{"formula": "aqueous [MoOF4(OH)]⁻", "case": "octahedral, singlet", "xc": "ωB97M-V/SMD//B3LYP-D4 with no outer waters", "lowest Wiberg bond order from Mo to F": 0.41, "highest Wiberg bond order from Mo to F": 0.62, "Wiberg bond order from Mo to oxo": 1.89, "Wiberg bond order from Mo to hydroxide": 0.95}
{"formula": "[MoO2F2(H2O)2] in water", "case": "distorted octahedral, singlet", "xc": "ωB97M-V/SMD//B3LYP-D4 with no outer waters", "lowest Wiberg bond order from Mo to F": 0.59, "highest Wiberg bond order from Mo to F": 0.60, "Wiberg bond order from Mo to oxo": 1.79, "lowest Wiberg bond order from Mo to water": 0.18, "highest Wiberg bond order from Mo to water": 0.20}
{"formula": "[MoO2F3(OH)]²⁻ in aqueous solution", "case": "distorted octahedral, singlet", "xc": "ωB97M-V/SMD//B3LYP-D4 with no outer waters", "lowest Wiberg bond order from Mo to F": 0.35, "highest Wiberg bond order from Mo to F": 0.48, "lowest Wiberg bond order from Mo to oxo": 1.63, "highest Wiberg bond order from Mo to oxo": 1.68, "Wiberg bond order from Mo to hydroxide": 0.68}